First-principles data

According to DFT (r2SCAN), InCo3Y3 (space group Cmcm) has a states at the Fermi level per eV per atom of its element (Y 4d) of 0.48, a states at the Fermi level per eV per atom of its element (Co 3d) of 0.64, a states at the Fermi level per eV per atom of its element (In 5s) of 0.025 and a states at the Fermi level per eV per atom of its element (In 5p) of 0.55.
At the DFT (r2SCAN) level, ZrMgAs (space group P4/nmm) shows a states at the Fermi level per eV per atom of its element (Zr 4d) of 0.99, a states at the Fermi level per eV per atom of its element (As 4s) of 0.010 and a states at the Fermi level per eV per atom of its element (As 4p) of 0.16.
According to DFT (r2SCAN), Bi2Ga2Sc5 (space group Cmce) has a states at the Fermi level per eV per atom of its element (Sc 3d) of 0.55, a states at the Fermi level per eV per atom of its element (Ga 4s) of 0.007, a states at the Fermi level per eV per atom of its element (Ga 4p) of 0.090, a states at the Fermi level per eV per atom of its element (Bi 6s) of 0.003 and a states at the Fermi level per eV per atom of its element (Bi 6p) of 0.022.
At the DFT (r2SCAN) level, BiAl2Y6 (space group Immm) shows a states at the Fermi level per eV per atom of its element (Y 4d) of 0.80, a states at the Fermi level per eV per atom of its element (Al 3p) of 0.27, a states at the Fermi level per eV per atom of its element (Bi 6s) of 0.011 and a states at the Fermi level per eV per atom of its element (Bi 6p) of 0.13.